First-principles data

Formula  System  Theory  Remark  Result  measured
alpha-germanium  substitutional Au impurity (Au(Ge))  r2SCAN with HSE06 band edges  an unsure finite-size correction; spin-orbit coupling matters here, and is left out; less sure for a partly filled d or f shell; this method missed its lab check  transition level above valence band (0/-1) 0.35 eV; transition level below conduction band (0/-1) 0.41 eV  Ge (Fd-3m): defect level above the valence band 0.135 eV (for Au, acceptor, 0/-, substitutional, DLTS), defect level below the conduction band 0.04 eV (for Au, acceptor, fourth Au level)
hydroxylated α-Al2O3(0001) surface with 15.3 bridging OH groups per nm²  Zr atom (in C6H18N3Zr; bonded to 3 N, and to 3 O of the surface) of the adsorbed product of the step O-H* + Zr(NMe2)4 → O-Zr(NMe2)3* + HNMe2, coverage 0.73 per nm²  PBEsol ΔSCF on r2SCAN+rVV10 geometries  not checked against measurements; the product may have lower forms; less sure for a transition metal in a compound  core-level Zr 3d5/2 binding-energy shift (relative to Zr bonded to 4 N in gaseous Zr(NMe2)4) -0.70 eV  -